First-principles data

TaMo3Si8 in P4/mmm
functional: r2SCAN
bulk modulus: 210 GPa

Co3Si7 in Im-3m
functional: r2SCAN
bulk modulus: 186 GPa

CoPt3 in R-3m
functional: r2SCAN
bulk modulus: 249 GPa

La2WO6 in P21/c
functional: r²SCAN+U
bulk modulus: 131 GPa

Fe3Al4 in C2/m
functional: r2SCAN
bulk modulus: 132 GPa

Sr2PdO3 in Immm
functional: r²SCAN+rVV10
bulk modulus: 114 GPa

half-Heusler ScPtSb in F-43m
functional: r2SCAN
bulk modulus: 124 GPa

LiSr8Cu3(AsO4)7(SO4) in P1
functional: r²SCAN+U
bulk modulus: 60 GPa